Calculated properties

the first transition state in the aqueous cleavage of the Si-Si bond of SiHF2-SiH3 (a cluster model of silicon) by HF2⁻ (3 further explicit waters, etchant at 1 mol/L, associative path; at this point: Si-F forms) was studied in B3LYP-D4/C-PCM, where its silicon–silicon separation along the bond to the leaving group equals 2.329 Å, its abs(ν_imag) equals 73 1/cm, its internuclear distance of the nascent Si–F bond equals 2.287 Å and its entering group–reaction centre–leaving group angle equals 78 degrees.
Within B3LYP-D4/C-PCM, the transition state in the aqueous oxidation of the Si-Si bond of SiH2(SiH3)-SiH3 (a cluster model of silicon) by H2O2 with HCl (3 further explicit waters, etchant at 1 mol/L, its parts already together, one-step oxidation; at this point: 2 Si-O bonds form, Si-Si breaks, O-O breaks and H transfer) is found to have a silicon–silicon separation along the bond to the leaving group of 2.447 Å, an abs(ν_imag) of 617 1/cm, an internuclear distance of the nascent Si–O bond of 2.641 Å and an entering group–reaction centre–leaving group angle of 48 degrees.
Within B3LYP-D4/C-PCM, the third transition state in the aqueous cleavage of the Si-Si bond of Si(SiH3)(PH2)(OH)-SiH3 (a cluster model of silicon with phosphorus) by F⁻ (3 further explicit waters, etchant at 1 mol/L, associative path; at this point: H transfer) is found to have a silicon–silicon separation along the bond to the leaving group of 4.038 Å and an abs(ν_imag) of 891 1/cm.
the first transition state in the aqueous cleavage of the Si-Si bond of Si(OH)F2-SiH3 (a cluster model of silicon) by HF (3 further explicit waters, etchant at 1 mol/L, associative path; at this point: Si-F forms and 2 H transfers) was studied in B3LYP-D4/C-PCM, where its silicon–silicon separation along the bond to the leaving group equals 2.329 Å, its abs(ν_imag) equals 188 1/cm, its internuclear distance of the nascent Si–F bond equals 2.303 Å and its entering group–reaction centre–leaving group angle equals 76 degrees.
the transition state in the aqueous oxidation of the Si-Si bond of SiH2(SiH3)-SiH3 (a cluster model of silicon) by HOCl (3 further explicit waters, etchant at 1 mol/L, one-step oxidation; at this point: 2 Si-O bonds form, Si-Si breaks, O-Cl breaks and 2 H transfers) was studied in B3LYP-D4/C-PCM, where its silicon–silicon separation along the bond to the leaving group equals 2.429 Å, its abs(ν_imag) equals 372 1/cm, its internuclear distance of the nascent Si–O bond equals 2.713 Å and its entering group–reaction centre–leaving group angle equals 41 degrees.
the third transition state in the aqueous cleavage of the Si-Si bond of SiH2(OH)-Si(SiH3)3 (a cluster model of silicon) by HF (3 further explicit waters, etchant at 1 mol/L, associative path; at this point: H transfer) was studied in B3LYP-D4/C-PCM, where its silicon–silicon separation along the bond to the leaving group equals 4.773 Å and its abs(ν_imag) equals 346 1/cm.
Within B3LYP-D4/C-PCM, the transition state in the aqueous oxidation of the Si-Si bond of Si(SiH3)2(OH)-SiH3 (a cluster model of silicon) by H2O2 with HF (3 further explicit waters, etchant at 1 mol/L, its parts already together, one-step oxidation; at this point: 2 Si-O bonds form, Si-Si breaks, O-O breaks and 3 H transfers) is found to have a silicon–silicon separation along the bond to the leaving group of 2.485 Å, an abs(ν_imag) of 400 1/cm, an internuclear distance of the nascent Si–O bond of 1.785 Å and an entering group–reaction centre–leaving group angle of 74 degrees.
the second transition state in the aqueous cleavage of the Si-Si bond of SiH2(OH)-SiH2BH3⁻ (a cluster model of boron-doped silicon) by HF (3 further explicit waters, etchant at 1 mol/L, associative path; at this point: Si-Si breaks and H transfer) was studied in B3LYP-D4/C-PCM, where its silicon–silicon separation along the bond to the leaving group equals 2.937 Å and its abs(ν_imag) equals 419 1/cm.
Within B3LYP-D4/C-PCM, the second transition state in the aqueous cleavage of the Si-Si bond of SiH2-SiH2 in the ring SiH2(SiH2)3 (a cluster model of amorphous silicon) by HF (3 further explicit waters, etchant at 1 mol/L, associative path; at this point: Si-Si breaks) is found to have a silicon–silicon separation along the bond to the leaving group of 2.659 Å and an abs(ν_imag) of 48 1/cm.
gaseous Si2Cl6⁻ (doublet, anion of: hexachlorodisilane (HCDS)) was studied in ωB97X-D3(BJ), where its internuclear separation R(Si–Si) equals 2.384 Å, its length of the shortest bond between central Si and ligand Cl equals 2.092 Å, its center-to-ligand d_max(Si–Cl) equals 2.146 Å, its smallest Cl-Si-Cl angle (at the central atom) equals 101 degrees, its largest Cl-Si-Cl angle (at the central atom) equals 105 degrees and its smallest Cl-Si-Si angle (at the central atom) equals 102 degrees.
the first intermediate in the aqueous cleavage of the Si-Si bond of SiH2F-SiH3 (a cluster model of silicon) by water (3 further explicit waters, in pure water, associative path; at this point: adduct) was studied in B3LYP-D4/C-PCM, where its silicon–silicon separation along the bond to the leaving group equals 2.358 Å, its new-bond length d(Si–O) equals 1.869 Å and its angle subtended at the central atom by the added group and the leaving group equals 92 degrees.
the intermediate in the aqueous oxidation of the Si-Si bond of SiH3-SiH3 (a cluster model of silicon) by H2O2 with NH3 (3 further explicit waters, etchant at 1 mol/L, its parts already together, multistep oxidation; at this point: adduct) was studied in B3LYP-D4/C-PCM, where its silicon–silicon separation along the bond to the leaving group equals 2.360 Å, its new-bond length d(Si–O) equals 2.032 Å and its angle subtended at the central atom by the added group and the leaving group equals 84 degrees.
the third transition state in the aqueous cleavage of the Si-Si bond of Si(SiH3)2(OH)-SiH3 (a cluster model of silicon) by HF2⁻ (4 further explicit waters, etchant at 1 mol/L, associative path; at this point: 2 H transfers) was studied in B3LYP-D4/C-PCM, where its silicon–silicon separation along the bond to the leaving group equals 3.999 Å and its abs(ν_imag) equals 655 1/cm.
Within B3LYP-D4/C-PCM, the first intermediate in the aqueous cleavage of the Si-Si bond of Si(OSiH3)3-SiH3 (a cluster model of silicon under its native oxide) by OH⁻ (3 further explicit waters, etchant at 1 mol/L, associative path; at this point: adduct) is found to have a silicon–silicon separation along the bond to the leaving group of 2.350 Å.
the second transition state in the aqueous cleavage of the Si-Si bond of Si(SiH3)2(OH)-SiH3 (a cluster model of silicon) by HF with H3O⁺ (3 further explicit waters, etchant at 1 mol/L, its parts already together, associative path; at this point: Si-Si breaks and 2 H transfers) was studied in B3LYP-D4/C-PCM, where its silicon–silicon separation along the bond to the leaving group equals 3.696 Å and its abs(ν_imag) equals 48 1/cm.
Within ωB97X-D3(BJ), the silyl-transfer reaction SiH2Cl2 + SiHCl3 → SiHCl2SiCl3 + H2 in the gas phase is found to have a Si-Si distance (new bond in the first product) of 2.31 Å, a Si-Si Mayer bond order (new bond in the first product) of 0.90, a Hirshfeld atomic charge of the silicon at the reaction centre in the first product of 0.25 e, a distance between the two newly bonded H atoms in the second product of 0.76 Å and a Mayer BO (new H-H bond, product 2) of 1.00.